compound, space group, theory, volume [Å³ per atom]
InAs3O9, Cc, r2SCAN, 14.7
Li4FePo3O12, P2, r2SCAN, 11.9
MoRh, P4/mmm, r2SCAN, 14.5
HfRh2Zn, Fm-3m, r2SCAN, 15.1
Hf3Ti2Sb3, P63/mcm, r2SCAN, 20.2
KTl2Cl4, C2/m, r²SCAN+rVV10, 32.0
Cs3Cu2NpCl9, P-3m1, r²SCAN+U+rVV10, 28.1
Ta6WFe, I4/mmm, r2SCAN, 16.9